* α-Ta2C (P-3m1), -1% biaxial strain in the (0001) plane: DFT-PBEsol lattice parameter along the a axis 3.066 Å, c-axis length 4.952 Å, density ρ 15.40 g cm⁻³, average nearest-neighbor distance 2.171 Å, minimum first-shell distance around Ta 2.171 Å, first-shell Ta bond distance (max.) 2.171 Å; vs measured: unstrained Ta2C (P-3m1): density 15.1 g/cm³ (298 K); unstrained Ta2C (β, hexagonal, P-3m1): a = 3.103, c = 4.938 Å
* BiTe (P-3m1), +1.6% biaxial strain in the (0001) plane: PBE+D3(BJ) lattice parameter along the a axis 4.497 Å, c-axis length 23.40 Å, density ρ 8.182 g cm⁻³, average nearest-neighbor distance 3.116 Å, minimum first-shell distance around Te 3.088 Å, first-shell Te bond distance (max.) 3.264 Å; vs measured: unstrained BiTe (P-3m1): a = 6.47 Å (298 K); unstrained BiTe (tsumoite, hexagonal, P-3m1): density 8.16 g/cm³
* tetragonal cesium perrhenate (I4_1/amd): DFT-PBEsol lattice parameter along the a axis 5.908 Å, c-axis length 14.65 Å, density ρ 4.976 g cm⁻³; vs measured: CsReO4 (orthorhombic H0_4, Pnma): density 4.99 g/cm³
* YLuO3 (P3m1), +1.2% biaxial strain in the (0001) plane: DFT-PBE lattice parameter along the a axis 3.661 Å, c-axis length 5.760 Å, density ρ 7.746 g cm⁻³, average nearest-neighbor distance 2.262 Å, minimum first-shell distance around O 2.173 Å, first-shell O bond distance (max.) 2.581 Å